Calculated properties

uncovered (110) face of molybdenum, loss peak (mostly the rock of CH3 bonded to N) in the infrared difference spectrum (after less before, reacting groups only, field normal to the surface, 20 cm-1 line width) of the step NMe2* + H* → HNMe2 (earlier: HNMe2 dissociates at a bond to H), lateral cell size 1.1 nm² / r²SCAN+rVV10 (remark: such values missed their lab check in r2SCAN+rVV10; the product may have lower forms) / harmonic vibrational wavenumber ν̃ 1197 cm-1
Si(100)-(2×1):H,OH with one of each on every dimer and all OH along the same edge of the row, Si atom (bonded to 2 H, and to O of the surface) of intact adsorbed SiH2, θ = 0.85 nm⁻² / r²SCAN on r²SCAN+rVV10 geometries (remark: the surface is metastable, as it has a lower form; at best metastable, as a reacted form is lower) / initial-state Bader charge of Si (no core hole) 1.49 e / Bader atomic charge q(Si) in the core-hole final state, hole charge counted 1.25 e / increase in the adsorbate's Bader electron population with the core hole (an overestimate of the charge transfer) 0.40
diamond-cubic Ge (Fd-3m), Sb on Ge's site next to interstitial F, in its lowest form at each charge / HSE06 / one third of the trace of the isotropic elastic dipole tensor, Tr(P)/3, in the 0 charge state (positive if the defect expands the lattice) 7.4 eV
cubic indium oxide, substitutional As impurity at the O site (AsO), charge +2, spin 1/2, about C1 symmetry, nucleus: O with 4 In at 2.14 to 2.24 Å, 3.56 Å from the atom with the most spin / HSE06 (remark: this charge is never the stable one) / ¹⁷O principal hyperfine coupling constant (smallest in magnitude) -6.58 MHz / principal component of A(¹⁷O) with the second-largest magnitude -6.67 MHz / ¹⁷O A-tensor eigenvalue of largest magnitude -23.2 MHz / core-polarisation term of the isotropic ¹⁷O HFCC 4.59 MHz
free-standing (001) slab of polar orthorhombic (Pca21) Hf0.5Zr0.5O2 with 6 cation layers, polar axis c, Hf and Zr in alternate planes, 1×2 cell, with 2 × (OH⁻ added on the positive face and H⁺ added on the negative face), doped with 1 N for O and 1 F for O per 53 Å² cell, dopants in the outermost cation layer at the polarization's negative face / one-shot HSE06 on r²SCAN+rVV10 orbitals and geometries (remark: the same calculation in r2SCAN+rVV10 missed its lab check) / seg. energy w.r.t. film centre (negative = favourable) -1.578 eV per N
Y,H-codoped polar orthorhombic HfO2 (Pca2₁) with Y on 6.25% of cation sites and H on 3.12% of anion sites, stress-free cell, one SQS of composition Hf30Y2O62H2, uniform +P to -P reversal, polar ↔ spacer layers / LDA (remark: not checked against measurements) / energy difference between the reversed and initial states at fixed dopant positions 25.3 meV per formula unit / ½ΔP on switching, c-axis component 53.9 μC/cm²
S-decorated O vacancy near the interface of amorphous Al2O3 on amorphous SiO2, depth in a-Al2O3 = 0.6 Å, relative to interface 1 / HSE06 (remark: one site in one model; the glass itself may hold the carrier; includes a wider rearrangement of the stack; its depth differs with its charge; this method missed its lab check) / +3/+2 trap level above the valence band edge of amorphous Al2O3 0.32 eV
C adatom on W(211) / transition-state theory on RPBE with PBEsol's prefactor (remark: the same calculation in r2SCAN+rVV10 missed its lab check on barriers) / jump rate per path along the easiest diffusion direction at 25 °C 24 s⁻¹ / jump rate per path along the easiest diffusion direction at 100 °C 4900 s⁻¹ / jump rate per path along the easiest diffusion direction at 250 °C 2.1e+06 s⁻¹ / jump rate per path along the easiest diffusion direction at 400 °C 5.8e+07 s⁻¹
Ir(CH2CHCH2)(CO)3* + H* -> Ir(CO)3* + CH3CHCH2* on Ir (100) / harmonic transition-state theory on optB88-vdW//rev-vdW-DF2 (remark: the same calculation in rev-vdW-DF2 missed its lab check on barriers; only an estimate, as no saddle converged) / log10 k_fwd (s⁻¹ per site, unit coverages) at 200 °C 4.3 / log10 k_fwd (s⁻¹ per site, unit coverages) at 300 °C 5.8 / log10 k_fwd (s⁻¹ per site, unit coverages) at 400 °C 6.8 / log10 of the reverse rate constant in s⁻¹ at 300 °C, per site at unit coverages 5.4
Rh(acac)(cod) adsorbed on Rh(211) precovered with 11.2 H per nm², 1.78 nm² cell, acac: acetylacetonate, cod: 1,5-cyclooctadiene / rev-vdW-DF2 / q_ads (Bader) -0.36 e / change in surface work function after adsorption -1.31 eV / highest harmonic wavenumber of the adsorbate 3072 cm-1
CO adsorbed on Al/Ru-terminated RuAl(110), simulation cell of 1.01 nm² in the surface plane / r²SCAN+rVV10//rev-vdW-DF2 (remark: not checked against measurements; the slab's lower magnetic state isn't used) / average adsorption energy per adsorbate at a coverage of 11.8 nm⁻² (negative if bound) -1.96 eV / average adsorption energy per adsorbate at a coverage of 12.8 nm⁻² (negative if bound) -1.81 eV
a-InGaZnO (In:Ga:Zn = 2:3:1), Zn atom (bonded to 5 O at 1.96 to 2.24 Å), undefected host, quenched structure no. 7 / LAK on r²SCAN geometries (remark: such values missed their lab check; a learned potential made the glass) / QCC C_Q for Zn-67 31.8 MHz
Ga-Zn-O in the amorphous phase (Ga:Zn at. ratio 2:1), O atom (bonded to 1 Ga and 2 Zn; 2.80 Å from the defect) at an O vacancy (charge 0; the missing O was bonded to 2 Ga and 1 Zn; nearest metals Zn at 1.5 Å, Ga at 1.6 Å, Ga at 1.8 Å, Ga at 3.1 Å and Ga at 3.3 Å) / r2SCAN (remark: not checked against measurements; a learned potential made the glass; with the core hole its sign may differ) / initial-state O 1s core-level shift (CLS) from the mean O binding energy in the defect-free film -0.61 eV / initial-state O 1s core-level binding energy shift relative to the same atom in the defect-free structure 0.03 eV
TiN(111) slab capped by a complete layer of NH in place of the next N plane, surface Ti atom (bonded to 3 N, and to F of the adsorbate; 0.7 Å above the adsorbate-free surface's top heavy atom) beside adsorbed atomic F, θ = 1.08 nm⁻² / r²SCAN+rVV10 (remark: an idealized termination; a bond of the surface opens) / interatomic distance between bonded Ti and N atoms 1.91 Å / interatomic distance of the Ti-F bond (substrate to adsorbate) 1.79 Å
a 4-atom Co cluster on bare AlN(10-10), unreacted with the surface / PBEsol (remark: the same calculation in r2SCAN+rVV10 missed its lab check) / energy of the heaped or upright form relative to the flat-lying form 0.17 eV
amorphous Ga-Zn oxide (Ga:Zn = 5:1), O atom (neighbours Ga at 1.84 Å (which has 4 O), Ga at 1.91 Å (5 O), Ga at 1.98 Å (5 O)), defect-free, quenched sample 5 / HSE06 ΔSCF on r²SCAN geometries (remark: not checked against measurements; a learned potential made the glass) / O 1s BE shift vs. mean O BE of the defect-free film -0.18 eV